Calculated properties

monoclinic HfO2(-111) with oxygen replaced by sulfur at 5.3 per nm², starting from the clean surface, recoil ejection of HfS3 from the surface, one trajectory at a recoil energy of 17.5 eV, collective outward-normal kick to HfS3 including bridging ligands, 3 Hf-O and 5 S-Hf surface bonds, Hf 1.44 Å below the highest atom, 1.31 nm² cell, 0 K | r²SCAN molecular dynamics | outgoing polar angle θ_out of HfS2 at the point of escape: 15 degrees | in-plane centre-of-mass kinetic energy of the HfS2 group as it comes free: 0.09 eV | kinetic energy of the HfS2 group about its centre of mass as it comes free: 0.72 eV | instantaneous kinetic energy of the substrate atoms as the HfS2 breaks clear: 2.90 eV | max atomic displacement (slab atoms, at the time of HfS2 escape): 0.72 angstrom